Q: What does r2SCAN+rVV10 give for the reaction O-H* + GeBr4 → O-GeBr3* + HBr (first ligand exchange) on hydroxylated m-HfO2(-111) with 2.3 terminal and 2.3 bridging OH per nm² (calculated in a cell of 1.31 square nanometers) (remark: other bonds change too)?
A: The newly formed Ge–O bond distance in the final state is 1.70 Å.